Computed values

| formula | symmetry | functional | remark | result |
|---|---|---|---|---|
| NTe | Cmcm, No. 63 | r²SCAN+rVV10 | - | volume per atom 18.8 Å3/atom |
| Sr2MgSn3 | Cm, No. 8 | r2SCAN | - | ρ_calc 5.023 g/cm3; average nearest-neighbor distance ⟨d_NN⟩ 3.072 Å; cell parameter a 11.89 Å; b-axis lattice constant 4.828 Å; cell parameter along the c axis 7.942 Å; β angle of the conventional unit cell 126.3 ° |
| Cd2SnPbP3As | P1, No. 1 | HSE06 | - | calculated smallest direct gap 0.388 eV |
| HgWF6 | R-3m | r2SCAN | - | ρ_calc 5.265 g/cm3; average nearest-neighbor distance ⟨d_NN⟩ 2.040 Å; cell parameter a 5.869 Å; cell parameter along the c axis 15.81 Å; average W-site bond length (6 nearest neighbors) 1.856 Å |
| Ta12Os3Ru | I4/mmm, No. 139 | PBEsol | - | formation energy from the elements -0.26 eV atom⁻¹ |
| zinc-blende Si0.5Ge0.5 | F-43m, No. 216 | Tersoff (force field) | - | volume per atom 21.3 Å3/atom |
| Zr2HfSn2Se10 | P3m1, No. 156 | rev-vdW-DF2 | - | calculated band gap 0.25 eV |
| Co3Pd5 | P4/mmm | PET-OMat-S (machine-learned potential) | - | bulk modulus B 155 GPa |
| C14H24Si2 | C2/m | LDA | doubtful: it includes the strain energy of another functional's geometry | formation energy from the elements -0.12 eV atom⁻¹ |
| C7H5Sb | Pc, No. 7 | r2SCAN | doubtful: it includes the strain energy of another functional's geometry | formation energy from the elements 0.30 eV atom⁻¹ |
| PdIn | C2/m | PBEsol | - | v_t (polycrystal) 2.140 km s⁻¹; θ_D from elastic constants 271.4 K |
| Hg2MgSTe2 | I-4m2, No. 119 | B3PW91 | - | calculated band gap 1.26 eV |